Calculated properties

Calculations on the (100) surface of TaMo2O6 (P42nm) (ending in 3 O over TaMo2, from the bulk band edges) with r²SCAN+U yield an electron affinity of 5.27 eV. Calculations on the orthorhombic CoO6Y3(110) surface (Cmc2_1) (O termination above Y, from the bulk band edges) with r²SCAN+U yield an electron affinity of 3.29 eV. With r2SCAN, we obtain for the monoclinic Cs3O12S3Yb(010) surface (Cc) (CsO termination above Cs, from the bulk band edges) an electron affinity of 5.10 eV. Calculations on the cubic Au3Bi4La3(211) surface (I-43d) (Bi termination above La, from the bulk band edges) with HSE06 yield an electron affinity of 3.41 eV. With HSE06, we obtain for the monoclinic Mg4O5Zn(31-2) surface (C2/m) (Mg4O5Zn termination above Mg4O5Zn, from the bulk band edges) an electron affinity of 0.56 eV. Calculations on the (10-10) surface of Sc7BCl12 (R3) (ending in Cl over Cl, Cl, Sc (out of ScCl), Cl, Sc, Cl, ScCl and ScB, from the bulk band edges) with HSE06 yield an electron affinity of 3.42 eV. With HSE06, we obtain for the monoclinic Ga2MgO8V3(100) surface (C2/m) (Ga termination above MgVO4, from the bulk band edges) an electron affinity of 3.26 eV. Calculations on the orthorhombic CuKNd2S4(001) surface (Cmcm) (a half-occupied layer of KCuS termination above S, from the bulk band edges) with HSE06 (remark: 4f levels left out) yield an electron affinity of 3.67 eV. Calculations on the monoclinic CeCsF5(10-1) surface (P2_1/c) (3 F termination above 2 F, F, CsCeF3, Cs2Ce2F2, CsCeF3, F, 2 F and 2 F, from the bulk band edges) with r2SCAN yield an electron affinity of 5.86 eV. With HSE06, we obtain for the monoclinic tin selenohypodiphosphate(001) surface (P2_1/c) (Se termination above Sn, from the bulk band edges) an electron affinity of 3.99 eV. Calculations on the tetragonal Ca3Mn2O12Si3(110) surface (I4_1/a) (a half-occupied layer of O termination above Mn4O4, from the bulk band edges) with r²SCAN+U yield an electron affinity of 4.44 eV. With r2SCAN, we obtain for the (011) surface of AgNb3O8 (Ibam) (ending in O over O and 2 O, from the bulk band edges) an electron affinity of 5.17 eV. Calculations on the (110) surface of MgHg2CdSe4 (I-42m) (ending in MgCdSe2 over Hg2Se2, from the bulk band edges) with r²SCAN+rVV10 yield an electron affinity of 5.10 eV. Calculations on the triclinic BiO6VZn2(001) surface (P-1) (O (out of VO2) termination above VO (out of VO2) and O, from the bulk band edges) with HSE06 yield an electron affinity of 4.40 eV. Calculations on the (100) surface of Zn2MnTa2O8 (C2/c) (ending in Zn over O, from the bulk band edges) with r²SCAN+U yield an electron affinity of 1.80 eV. With r2SCAN, we obtain for the trigonal O6SbScTi(0001) surface (P-31c) (a half-occupied layer of Sc termination above 3 O, from the bulk band edges) an electron affinity of 5.42 eV.